Simulation summary

transition-state theory on r2SCAN+rVV10 gives the reaction O-WF5* + H2Se → O-WF4(SeH)* + HF (co-reactant's ligand exchange; following O-H* + WF6 → O-WF5* + HF; the grafted W is bonded to one O of the surface) on α-cristobalite SiO<sub>2</sub>(101) at a hydroxyl coverage of 4.9 nm⁻² (one OH per silanol Si) (1.63 nm² cell) (remark: this method missed its lab check on barriers; a higher saddle may lie on the way; the products lie above the transition state) a lg(k/s⁻¹) for passage over the barrier from the adsorbed state at 300 °C of 2.0 and a lg(k/s⁻¹) for passage over the barrier from the adsorbed state at 400 °C of 3.0.

transition-state theory on rev-vdW-DF2//r2SCAN+rVV10 gives the reaction N-H* + Mn(iPr-amd)2 → N-Mn(iPr-amd)* + HiPr-amd (first ligand exchange; iPr-amd = N,N'-diisopropylacetamidinato) on β-Si3N4(0001) with 6.0 NH2 and 6.0 NH per nm² (1.50 nm² cell) (remark: r2SCAN+rVV10 missed its lab check on barriers; a higher saddle may lie on the way; the products lie above the transition state) a common logarithm of the rate constant in s⁻¹ for the adsorbed reactant to cross the barrier at 100 °C of 7.9, a common logarithm of the rate constant in s⁻¹ for the adsorbed reactant to cross the barrier at 200 °C of 8.9, a common logarithm of the rate constant in s⁻¹ for the adsorbed reactant to cross the barrier at 300 °C of 9.6 and a common logarithm of the rate constant in s⁻¹ for the adsorbed reactant to cross the barrier at 400 °C of 10.1.